{"formula": "cubic Si", "sg": "Fd-3m, #227", "case": "As interstitial at the perfect screw (0°) dislocation, Burgers vector 1/2⟨110⟩, line along ⟨110⟩, core structure: glide set, reconstructed with a double period, one defect per 15.4 Å of line", "xc": "dielectric-dependent r2SCAN hybrid on r2SCAN geometries", "remark": "the same calculation in r2SCAN missed its lab check", "binding energy to the dislocation (positive if they attract, Fermi level at mid-gap, charge -1 at the core and 0 in the bulk) [eV]": 3.49}
{"formula": "hexagonal AlN", "sg": "P6_3mc, #186", "case": "sulfur on the nitrogen site at the undissociated basal-plane screw dislocation, Burgers vector 1/3⟨11-20⟩, line along ⟨11-20⟩, core structure: shuffle set, in the middle of a six-membered ring, one defect per 12.4 Å of line", "xc": "r²SCAN", "remark": "this method missed its lab check in Si", "binding energy to the dislocation (positive if they attract, charge +1) [eV]": 1.23}